First-principles data

hybrid DFT (HSE06) run on tetragonal Li2ZnSiTe4 (I-4) finished: heat of formation = -0.65 eV per atom
DFT (r2SCAN) run on NbMoRu2Co4 (Cmmm) (remark: doubtful: it includes the strain energy of another functional's geometry) finished: heat of formation = 0.04 eV per atom